Computed values

Calculations on orthorhombic CuGeO3 (space group Pmma) with DFT-r2SCAN yield a density of 5.03 g/cm³ and a cohesive energy of 4.62 eV/atom. Measurements on it find a density of 5.1 g/cm³ (300 K).
Calculations on cubic Co5Ga8 (space group Pm-3m) (double counting: fixed, bands: pbesol, kelvin: 600) with PBEsol+DMFT at 600 K with a fixed double counting, paramagnetic yield a paramagnet's gap by DMFT of 0.0 eV, a mass enhancement by DMFT of 1.35, an electronic heat capacity coefficient γ by DMFT, per formula unit of 28.5 mJ/(mol K²), a paramagnet's largest lasting local moment along one axis by DMFT of 0.23 μB and a largest instantaneous local moment along one axis by DMFT of 1.40 μB.
With r2SCAN+rVV10, we obtain for orthorhombic Cd2AlAsS2 (space group Pmn21) a density of 4.50 g/cm³, an energy above competing phases of 3 meV/atom and a cohesive energy of 3.35 eV/atom.
With DFT-r2SCAN, we obtain for CaSi2Sb (space group P21) a formation energy of -0.26 eV/atom.